| compound | symmetry | theory | magnetic moment [μB per atom] |
|---|---|---|---|
| triclinic BeInVF6 | P1, #1 | r2SCAN+U+rVV10 | 0.22 |
| orthorhombic Li4AgCrCl8 | Cmmm, #65 | r2SCAN+U | 0.21 |